DFT results

At the r2SCAN meta-GGA level, V2Rh6Pt (C2/m) shows a nearest neighbours (V–Rh) of 2.62 Å, a nearest neighbours (Rh–Rh) of 2.64 Å and a nearest neighbours (Rh–Pt) of 2.67 Å.
According to r2SCAN meta-GGA, Au3 Pd1 Y4 (Pmm2) has a nearest neighbours (Y–Pd) of 2.92 Å, a nearest neighbours (Pd–Au) of 2.95 Å and a nearest neighbours (Y–Au) of 2.97 Å.
At the r2SCAN+rVV10 level, Rb1 Se4 Te1 Tl1 (Cm) shows a nearest neighbours (Se–Se) of 2.38 Å, a nearest neighbours (Te–Se) of 2.83 Å, a nearest neighbours (Tl–Se) of 3.30 Å and a nearest neighbours (Rb–Se) of 3.44 Å.
At the r2SCAN+rVV10 level, C6H16F4N2Si (P21) shows a nearest neighbours (H–C) of 1.08 Å, a nearest neighbours (N–C) of 1.48 Å and a nearest neighbours (Si–F) of 1.65 Å.
At the r2SCAN+rVV10 level, Cs1 Sb2 Tl1 Zn2 (P-3m1) shows a nearest neighbours (Zn–Sb) of 2.61 Å, a nearest neighbours (Zn–Tl) of 3.50 Å and a nearest neighbours (Cs–Sb) of 3.95 Å.
According to r2SCAN meta-GGA, V4 W5 (C2/m) has a nearest neighbours (V–W) of 2.65 Å.
According to r2SCAN+rVV10, La4BiSb2P (P2/m) has a nearest neighbours (La–P) of 3.13 Å, a nearest neighbours (La–Sb) of 3.20 Å and a nearest neighbours (La–Bi) of 3.24 Å.
At the r2SCAN meta-GGA level, BaAg2Zn3 (Cmcm) shows a nearest neighbours (Zn–Zn) of 2.53 Å, a nearest neighbours (Ag–Zn) of 2.64 Å and a nearest neighbours (Ba–Zn) of 3.46 Å.
At the r2SCAN meta-GGA level, P1 Sc1 V1 (P4/nmm) shows a nearest neighbours (V–P) of 2.49 Å and a nearest neighbours (Sc–P) of 2.68 Å.
According to r2SCAN meta-GGA, ScZrVNi3 (R3m) has a nearest neighbours (V–Ni) of 2.44 Å, a nearest neighbours (Zr–Ni) of 2.82 Å and a nearest neighbours (Sc–Ni) of 2.83 Å.
At the r2SCAN meta-GGA level, In1 Mg2 Rh3 (P4/mmm) shows a nearest neighbours (Mg–Rh) of 2.69 Å and a nearest neighbours (Rh–In) of 2.74 Å.
At the r2SCAN+U level, SrMnF6 (R-3m) shows a nearest neighbours (Mn–F) of 1.81 Å and a nearest neighbours (Sr–F) of 2.67 Å.